{"formula": "ordered Ni₂Ge₀.₅Si₀.₅", "case": "slab model of the (010) surface, thickness: approx. 10 Å, indexing: ordered cell, substitution: Pt for outermost Ge", "xc": "LDA", "workfunction [eV]": 5.3}
{"formula": "Cu3Si", "case": "(100) film, about 7 Å thick, with Au for the outermost Cu", "xc": "GGA-PBE", "workfunction [eV]": 5.1}
{"formula": "monoclinic ordered TiSi₀.₅Ge₀.₅(0 1 0) surface", "sg": "C2/m", "case": "film 3.6 angstroms in thickness", "xc": "GGA-PBEsol", "workfunction [eV]": 3.9}
{"formula": "MgMnMo2N4", "sg": "P-3m1", "case": "(11-20) surface, 7.1 Å film", "xc": "GGA-PBEsol", "workfunction [eV]": 4.1}
{"formula": "CoAuPb4", "sg": "I422", "case": "(100) surface, 10.3 Å film", "xc": "LDA", "workfunction [eV]": 4.1}
{"formula": "rhombohedral Ag(0001) surface", "sg": "R3̄m", "case": "film 21.3 angstroms in thickness", "measured": "Ag (Fm-3m): work function 4.26 eV (pure bulk)", "xc": "r²SCAN", "remark": "doubtful", "workfunction [eV]": 4.5}
{"formula": "monoclinic FeCoSi₄(1 0 0) surface", "sg": "C2/m", "case": "film 12.3 angstroms in thickness", "xc": "WC", "remark": "doubtful", "workfunction [eV]": 5.0}
{"formula": "monoclinic Fe₂Co₂Ni(0 0 1) surface", "sg": "C2/m", "case": "film 5.5 angstroms in thickness", "xc": "GGA-PBE", "workfunction [eV]": 4.1}